Crystal  Method  Remark  Thermochemical threshold energy at 0 K [eV]
gas-phase dissociative ionization e⁻ + Hf(EtCp)(NMe2)3 → Hf(NMe2)3⁺ + EtCp + 2 e⁻  PBE0-D3(BJ)//ωB97X-D3(BJ)  not checked against measurements  9.42
dissociative attachment process e + ScFCl2 → F⁻ + ScCl2 in the gas phase  B2GP-PLYP-D3(BJ)//ωB97X-D3(BJ)  not checked against measurements  3.53
gas-phase EI fragmentation pathway AlF<sub>3</sub>(CO) + e⁻ → AlF<sub>2</sub>(CO) + F⁺ + 2e⁻  CCSD(T)//ωB97X-D3(BJ)  not checked against measurements  24.37
gas-phase dissociative electron attachment e⁻ + GeCl(NMe2)2 → GeCl(NMe2) + NMe2⁻  ωB97M-V//ωB97X-D3(BJ)  not checked against measurements  0.39